Calculated properties

When an N vacancy near the interface of Si₃N₄ on the polar faces of GaN (GaN (0001̄) N-face against Si₃N₄, interface 2, 0.8 Å into GaN, site bonded to 3 Ga + 1 Si) is calculated with r²SCAN (remark: one site in one model; one charge is only metastable; not converged with the cell's size; the same calculation in HSE06 missed its lab check), the thermodynamic charge-state transition energy (-1/-2) from the valence band top of GaN is 2.52 eV and the thermodynamic charge-state transition energy (-2/-3) from the valence band top of GaN is 2.77 eV. We ran HISS on an O interstitial near the HfO₂/GaN(0001) interface (3.5 Å into a-HfO₂ from interface 1, Ga-face GaN(0001)/a-HfO₂, bonded to 3 Hf + 1 O for q = 0, to 4 Hf for q = -2) (remark: one site in one model; includes a wider rearrangement of the stack; not converged with the cell's size; the same calculation in HSE06 missed its lab check) and found that its thermodynamic charge-state transition energy (0/-2) from the valence band top of GaN is 0.89 eV. When N vacancy close to the GaN(11̄00)/SiO₂ interface (1.7 Å deep in GaN, measured from interface 1, 4-fold coordinated by Ga) is calculated with HISS (remark: one site in one model; one charge is only metastable; the same calculation in HSE06 missed its lab check), the thermodynamic charge-state transition energy (-2/-3) from the valence band top of GaN is 4.98 eV. When N vacancy close to the GaN(0001)/Al₂SiO₅ interface (1.5 Å inside GaN from its Ga-polar (0001) interface with Al₂SiO₅ (interface 1), bonded to 4 Ga) is calculated with r²SCAN (remark: one site in one model; a metastable level in HSE06; the defect moves or rebonds away from this site; includes a wider rearrangement of the stack; not converged with the cell's size; the same calculation in HSE06 missed its lab check), the thermodynamic charge-state transition energy (+3/+2) from the valence band top of GaN is 2.05 eV and the thermodynamic charge-state transition energy (+2/+1) from the valence band top of GaN is 1.55 eV. We ran HSE06 on an O vacancy with 2 H atoms added near the interface between Al₂O₃ and GaN(0001) (Al₂O₃/GaN interface #1 (Ga-polar, (0001)), 4.8 Å on the amorphous Al₂O₃ side) (remark: one site in one model; the passivant doesn't stay bonded at the defect; a nearby site is lower; a lower state of another sort isn't counted; this method missed its lab check) and found that its thermodynamic charge-state transition energy (+4/+2) from the valence band top of GaN is 0.71 eV.